rupture of the Si–N linkage of Si(NH2)F2-N(SiH3)2, a molecular model of silicon nitride, by HF together with HCl in aqueous medium, 1 M pre-complexed etchant, +3 explicit H2O, associative route by ωB97M-V/SMD//B3LYP-D4 (remark: this method missed its lab check) => relative Gibbs energy of the pre-reactive complex (25 °C, separated reactants as zero) 13.3 kJ/mol, Gibbs free energy of the first intermediate (adduct) relative to the separated reactants at 25 °C -39.0 kJ/mol, ΔG(TS2, Si–O formation + H transfer) vs. separated reactants at 25 °C -34.6 kJ/mol, G_rel of intermediate 2 (adduct, 25 °C, reference: reactants at infinite separation) -40.9 kJ/mol, Gibbs energy ΔG at 25 °C of the third intermediate (an adduct) referenced to infinitely separated reactants -93.1 kJ/mol, free energy of the H-transfer transition state TS4 relative to the isolated reactants at 25 °C -72.0 kJ/mol
dissociative attachment process e + WF2Cl4 → Cl⁻ + WF2Cl3 in the gas phase by CCSD(T)//ωB97X-D3(BJ) (remark: not checked against measurements; some of this molecule's thresholds have a large triples correction) => thermodynamic energy threshold E_thr at 0 K -1.18 eV
antipolar orthorhombic (Pbca) ZrO2 with Y on 12.5% of the cation sites and compensating vacancies on 3.12% of the O sites, clamped to the polar phase's (001) plane at -2% biaxial strain, in its own lowest orientation, one quasi-random Zr28Y4O62 cell by PBEsol (remark: not checked against measurements) => shortest pseudocubic lattice parameter 4.988 Å, pseudocubic lattice parameter b_pc, with a_pc ≤ b_pc ≤ c_pc 5.163 Å, longest cell edge in the pseudocubic setting 5.286 Å
amorphous mixed oxide of indium, gallium and zinc in the atomic proportions 3:1:1, O atom (bonded to 3 In and 1 Ga; 3.48 Å from the defect) at an O vacancy with one H 2.8 Å away (charge -1; as H on metal; the missing O was bonded to 3 In and 1 Ga; the metals nearest to the vacant site are Ga at 1.4 Å, In at 2.0 Å, In at 2.5 Å, In at 3.6 Å and Ga at 3.9 Å) by HSE06 on r²SCAN geometries (remark: such values missed their lab check; a learned potential made the glass; metals trap two of the electrons, and in HSE06 such forms are almost never as stable as charge +1) => ¹⁷O quadrupole coupling constant (C_Q) 2.00 MHz
ordered Ga0.75Al0.25P (space group P-43m, #215), sulfur on the phosphorus site (SP), alloy with an ordered atomic arrangement by HSE06 (remark: a further charge may be stable; this method missed its lab check) => highest stable charge state 1 e, lowest thermodynamically stable charge state 0.00 e
amorphous In-Ga oxide (In:Ga = 1:2), O atom (bonded to 2 In and 1 Ga; to 2 In and 2 Ga without the defect; 3.68 Å from the defect) at interstitial H (charge -1; as a hydroxyl; nearest metals Ga at 2.5 Å, Ga at 2.6 Å, In at 2.8 Å, In at 3.0 Å and In at 3.1 Å) by r2SCAN (remark: not checked against measurements; a learned potential made the glass; metals trap two of the electrons, and in HSE06 such forms are almost never as stable as charge +1; includes a lasting rearrangement of the glass; without the cell's charged background, about 0.2 eV higher per unit of positive charge; with the core hole its sign may differ) => initial-state ΔBE(O 1s) vs. the O mean in the defect-free film -0.56 eV, initial-state ΔBE(O 1s) vs. the same atom without the defect -0.91 eV
monoclinic HfO2, vacancy on the oxygen sublattice complexed with calcium on the hafnium site (VO–CaHf), charge +1, spin 1/2, on the O site with 3 Hf at a mean 2.08 Å, about C1 symmetry, nucleus: Hf with 7 O at 2.04 to 2.23 Å, 2.23 Å from the atom with the most spin by r²SCAN on HSE06 geometries (remark: this charge is never the stable one) => Voronoi spin population of the atom -0.013 electrons
SrF2(111), reaction Sr* + 2 F* + 2 C2H6(g) → Sr vacancy + Sr(C2H5)2(g) + 2 HF(g) at a top Sr atom (originally bonded to 7 F), 1.29 nm² cell by rev-vdW-DF2//r²SCAN+rVV10 (remark: r2SCAN+rVV10 missed its lab check on which materials etch) => overall ΔE per removed atom 11.89 eV
reaction Ir(MeCp)* + O* → Ir* + cyclo[C(CH3)CH(O)CHCHCH]* on Ir(100) by rev-vdW-DF2 (remark: the saddle is only one stage's, and another may be higher; DFT didn't follow the whole path) => r(Ir···C) of the scissile bond in the transition structure 2.17 Å, C-O bond length in the transition state (forming bond) 2.05 Å, absolute value of the transition-state imaginary frequency, frozen slab 385 cm⁻¹, Q_ads^TS (Bader, net) -0.68 e, ZPE(TS) − ZPE(reactant state) -0.09 eV
wurtzite GaN with Ca on 16.7% of the cation sites and Zr on 16.7% of the cation sites, (0001) film at +2% biaxial strain, one quasi-random Ga32Ca8Zr8N48 cell, lowest unconstrained path found for polarization reversal in 48 formula units by LDA (remark: not checked against measurements) => polarization switching barrier 72.1 meV per formula unit
4H-SiC, fluorine on the carbon site complexed with arsenic on the silicon site (FC–AsSi), 4H polytype, charge +1, spin 1/2, on the hexagonal site of Si and the quasi-cubic site of C, about C1 symmetry, nucleus: F with 2 Si at 1.77 Å, part of the defect, 2.59 Å from the atom with the most spin by HSE06 (remark: in a test radical the isotropic part was over 25% off the all-electron value) => isotropic ¹⁹F hyperfine coupling constant 397 MHz, axial component b of the fluorine-19 hyperfine interaction (A∥ = a_iso + 2b) 38.3 MHz
aqueous conversion of [Sc(C2H7O7P2)(H2O)6]²⁺ (square antiprismatic, singlet, ligand bound by 2 phosphoryl O, protonated at alcohol O and phosphoryl O ×3) to [Sc(C2H7O7P2)(H2O)5]²⁺ (capped trigonal prismatic, singlet, ligand bound by 2 phosphoryl O, protonated at alcohol O and phosphoryl O ×3), balanced by liquid water; ligand, in any protonation state: 1-hydroxyethane-1,1-diphosphonate by r²SCAN-D4/SMD//B3LYP-D4 with no outer waters (remark: not checked against measurements) => standard Gibbs free energy change at 25 °C -4.4 kJ/mol